With r2SCAN+D3(BJ)-ATM, we obtain for lithium hexafluorostannate in P-31m a heat of formation of -3.02 eV/atom.
Calculations on Mg2ZrPt3 in P4/mmm with r2SCAN yield a heat of formation of -0.95 eV/atom.
Calculations on MgV2Te4 in C2/m with MACE-MPA-0 (machine-learned potential) yield a heat of formation of -0.47 eV/atom.
With LDA, we obtain for Cd4S3Te in P3m1 (remark: doubtful: it includes the strain energy of another functional's geometry) a heat of formation of -0.55 eV/atom.
Calculations on AgSbSe3 in Cmcm with HSE06 yield a heat of formation of -0.05 eV/atom.
With PBEsol, we obtain for half-Heusler LiMgP in F-43m a heat of formation of -0.77 eV/atom.
With r2SCAN+SOC, we obtain for VHfTaC3 in P-3m1 a heat of formation of -0.79 eV/atom.
Calculations on SrBaCu2As2 in P-3m1 with r2SCAN+SOC yield a heat of formation of -0.93 eV/atom.
Calculations on Rh3P2 in P-4m2 with r2SCAN+SOC yield a heat of formation of -0.75 eV/atom.
Calculations on WSi2C3 in P3m1 with PBEsol yield a heat of formation of 0.12 eV/atom.
Calculations on La2Ag3Si in Pmm2 with PBEsol yield a heat of formation of -0.39 eV/atom.
With HSE06, we obtain for YZnNiPb2 in I-4m2 a heat of formation of -0.14 eV/atom.
With r2SCAN, we obtain for YAlPAs in Cc a heat of formation of -1.04 eV/atom.
With PET-MAD-S 1.6 (machine-learned potential), we obtain for Y3Zr3Sb2As4 in P-1 a heat of formation of -1.38 eV/atom.
Calculations on Zr3NbSi4 in Pm with AM05 (remark: doubtful: it includes the strain energy of another functional's geometry) yield a heat of formation of -0.95 eV/atom.
With HSE06, we obtain for CrGeF6 in R-3 (remark: doubtful: it includes the strain energy of another functional's geometry) a heat of formation of -2.63 eV/atom.
Calculations on Zr4Pd4Li3Ag in Imm2 with PBEsol yield a heat of formation of -0.35 eV/atom.
Calculations on Cu2FeI4 in I-42m with r2SCAN yield a heat of formation of -0.39 eV/atom.
Calculations on VAu2 in I4/mmm with PBEsol (remark: not the ground state) yield a heat of formation of -0.01 eV/atom.
With PBEsol, we obtain for HfTa2N in P4/nmm a heat of formation of -0.90 eV/atom.
Calculations on Zr3Mg2 in R-3m with HSE06 (remark: doubtful: it includes the strain energy of another functional's geometry) yield a heat of formation of 0.14 eV/atom.
Calculations on SnGe7Si4 in P1 with MACE-MPA-0 (machine-learned potential) yield a heat of formation of 0.03 eV/atom.
Calculations on Hf4GaSi in I422 with BEEF-vdW yield a heat of formation of -0.56 eV/atom.
Calculations on PdCu3 in P63/mmc with mBEEF yield a heat of formation of -0.10 eV/atom.